Simulation summary

Q: What does r²SCAN on HSE06 geometries give for S on O's site next to Ta on Hf's site in monoclinic HfO2 (space group P21/c) (charge -1, spin 1, on the O site with 3 Hf at a mean 2.08 Å, about C1 symmetry, nucleus: O with 3 Hf at 2.13 to 2.18 Å and 1 Ta at 2.19 Å, 2.19 Å from the atom with the most spin) (remark: in a test radical the isotropic part was over 25% off the all-electron value)?
A: The isotropic ¹⁷O hyperfine coupling a is -3.53 MHz and the axial ¹⁷O hyperfine coupling b (A∥ = a + 2b) is 2.13 MHz.